We ran transition-state theory on rev-vdW-DF2//r²SCAN+rVV10 on the reaction Mo(PhEt)2 → Mo(PhEt)* + PhEt (Mo(PhEt)2 = bis(ethylbenzene)molybdenum) on hydroxylated monoclinic ZrO2(-111), with 4.5 bridging OH per nm² (1.33 nm² cell, gas at 10 Pa) (remark: this method missed its lab check on sticking probabilities; a higher saddle may lie on the way; a lower path may exist; an upper limit) and found that its lg(r_net / s⁻¹) per site, competing pathways excluded, T = 150 °C is -12.9, its lg(r_net / s⁻¹) per site, competing pathways excluded, T = 250 °C is -10.6, its lg(r_net / s⁻¹) per site, competing pathways excluded, T = 350 °C is -9.1 and its lg(r_net / s⁻¹) per site, competing pathways excluded, T = 450 °C is -7.9.

When the etch step (*O)2SiF(OH) + HF(g) + NH3(g) → (*O)2SiF2 + H2O(g) + NH3(g) (HF replacing OH, with NH3 as the proton's relay) on hydroxylated (0001) surface of α-quartz SiO₂ with 9.7 geminal Si-OH groups per nm² (supercell cross-section 1.44 nm²) is calculated with RPBE//r²SCAN+rVV10 (remark: not checked against measurements), the net energy change from isolated reactants to isolated products is -0.08 eV, the relative energy of the adsorbed product state (separated reactants = 0) is -0.28 eV and the ΔE_des for removal of both gas-phase products is 0.20 eV.

When the sublimation 1/2 Li2(hmds)2(C4H10O)2(s) → LiC10H28NOSi2(g) (C4H10O has SMILES CCOCC) (molecular crystal, sp. gr. P4̄n2, Z(primitive) = 2) is calculated with rev-vdW-DF2 (remark: this method missed its lab check on differences between like compounds; this functional's sublimation energies depend on the pseudopotentials), the E_sub (no ZPE or thermal corrections) is 158.4 kJ mol⁻¹ and the ΔH_sub(298 K) estimated as ΔE_static − 2RT is 153.4 kJ mol⁻¹.

When thermal ALD of TiSi2 on Si-terminated C54-TiSi2(111) from Ti(N(CH3)2)3Cp, then SiH3CH3 (doses: 10 Pa for 2 s then 100 Pa for 10 s, with 5 s purges) is calculated with a mean-field microkinetic model on optB88-vdW//rev-vdW-DF2 (worse than guessing on published processes) (remark: this model missed its lab check; the model has no sink for the precursor's carbon, so any that stays limits growth; saturation is unsure, as dense layers rebuild the surface; no growth of TiSi2, with solid SiC favoured; that may be false, as this functional puts deposition too far uphill), the net GPC (Si, 100 °C) is 0.00 atoms/nm², the net GPC (Ti, 100 °C) is 0.00 atoms/nm², the net GPC (Si, 200 °C) is 0.00 atoms/nm², the net GPC (Ti, 200 °C) is 0.00 atoms/nm², the net GPC (Si, 300 °C) is 0.00 atoms/nm² and the net GPC (Ti, 300 °C) is 0.00 atoms/nm².

When the reaction [C4H10N]* + Hf(NMe2)4 → NMe2* + [C4H10N]Hf(NMe2)3 (Hf(NMe2)4 = tetrakis(dimethylamido)hafnium) at a full inhibitor layer of butylamine (bound by BuNH2 → C4H10N* + ½ H2; 6.1 per nm²) on pristine W(110) (simulation cell cross-section 1.48 nm²) is calculated with optB88-vdW//r²SCAN+rVV10 (remark: not checked against measurements; an inhibitor lifts off the surface, over an unknown barrier; from a constrained structure, not a true saddle), the ETS relative to the separated reactants is 7.31 eV and the activation barrier from the adsorbed state is 8.09 eV.

When the point defect S_As in cubic BAs is calculated with r²SCAN with HSE06 band edges (remark: a further charge may be stable; this method missed its lab check), the q_max (stable charge states) is 1 e and the lower limit of the stable charge states is 0.00 e.

When atomic O adsorbed on fluorinated rutile TiO2(110), with 5.2 terminal F and 5.2 bridging F per nm² (at an adsorbate coverage of 0.87 per square nanometre) is calculated with r²SCAN+rVV10 (remark: the surface is metastable, as it has a lower form), the shortest O_ads–Ti_surf bond distance is 1.96 Å and the nearest adsorbate O–surface O bond distance is 1.44 Å.

We ran TASK on r²SCAN geometries on SnO₂ (tetragonal, P42/mnm) with 3.12% Ti occupancy of the Sn site (8.6×10²⁰ cm⁻³) (neutral dopants in a periodic supercell, undoped r2SCAN lattice parameters, without SOC) (remark: not checked against measurements) and found that its mean energy of the lowest Ti d level in the conduction band (above the valence band edge) is 3.41 eV, its bottom of the lowest Ti d level in the conduction band (above the valence band edge) is 3.38 eV, its top of the lowest Ti d level in the conduction band (above the valence band edge) is 3.42 eV, its filling of the lowest Ti d level in the conduction band is 0.0 % and its share on Ti of the lowest Ti d level in the conduction band is 82 %.

When a HfS₂ bilayer with antiparallel layers shifting laterally from AbC AcB to AbC BaC stacking order (in-plane lattice strained -4% along both axes, site letters run upward, cations lowercase and anions uppercase) is calculated with HSE06-D3(BJ) on r²SCAN+rVV10 geometries (remark: not checked against measurements), the change in the potential step ΔV = V(vacuum above) − V(vacuum below) is -106.1 mV and the switchable vertical polarization in 2D (half the absolute difference in areal dipole density between the two states) is 0.470 pC/m.

When Mg in place of Al at the 180° domain wall on (21-30) in wurtzite AlN (an IDB* with a kink every 2½ cells, whose step moves those kinks, at -2% biaxial strain across the polar axis, charge -1, one defect per 81 Å² of wall) is calculated with LDA on r²SCAN+rVV10 geometries (remark: not checked against measurements), the Eb of the pristine domain wall (same wall area) is 1.209 eV.

We ran LAK ΔSCF on r²SCAN geometries on an Al atom (bonded to 1 O at 1.83 Å and 8 Ti at 2.67 to 3.16 Å; bonded to the added O; 4.1 Å into the electrode from the electrode's outer plane) at interstitial O (4.1 Å into the electrode from the electrode's outer plane) in a stack of monoclinic HfO2(001) between Ti3AlC(001) electrodes (remark: atoms' shifts narrowly missed their lab check; one small model of the interface; the stack's own moments are left out) and found that its Al 2p BE (vs. EF, calibrated to one measured line) is 72.56 eV.

We ran ωB97M-V//ωB97X-D3(BJ) on gaseous Sb(CF3)2 (name: bis(trifluoromethyl)antimony) and found that its ΔE_relax (cation, neutral geometry → rearranged cation geometry) is -0.85 eV and its ΔE_relax (anion, neutral geometry → anion geometry) is -0.15 eV.